DFT results

(100)-oriented Pd8Ta surface in I4/mmm
functional: r²SCAN
γ_surf: 1.9 J m-2

CrMn8Ni9Al18 in C2/m, (11-1) surface
functional: r²SCAN
γ_surf: 1.7 J m-2

VMoC in P3m1, (01-12) surface
functional: r²SCAN
γ_surf: 2.8 J m-2

Ca3YPt4 in I4/mmm, (100) surface
functional: r²SCAN
γ_surf: 0.9 J m-2

(11-22)-oriented Zr5Sb3 surface in P63/mcm
functional: r2SCAN+rVV10
γ_surf: 1.4 J m-2

Mg2PbN in P63/mmc, (0001) surface
functional: r²SCAN
γ_surf: 0.7 J m-2

(41-50)-oriented ordered Mg0.75Cd0.25Te0.9375S0.0625 surface in R3m
functional: r²SCAN
γ_surf: 0.5 J m-2

Mg3Pd7As4 in C2/m, (001) surface
functional: r²SCAN
γ_surf: 0.7 J m-2

Y2Zr2N3 in C2/m, (001) surface
functional: PBEsol
γ_surf: 1.9 J m-2

(100)-oriented Ga3Pt8La3 surface in C2/m
functional: r2SCAN+rVV10
γ_surf: 1.4 J m-2

(10-14)-oriented SnIn2ZnO6 surface in R3
functional: r²SCAN
γ_surf: 1.3 J m-2

(213)-oriented HgAg2GeTe4 surface in I-4
functional: r²SCAN
γ_surf: 0.3 J m-2